DFT results

formula; space group; system; theory; result
IrPtRh4Ni2Al8; Imm2; -; PET-OMat-S (machine-learned potential); enthalpy of formation -0.91 eV atom⁻¹
BaCa2NP; P4/mmm; cell parameters taken from SrCa2NP; GGA-PBEsol; DOS within ~0.2 eV of E_F 0.181 states/eV per atom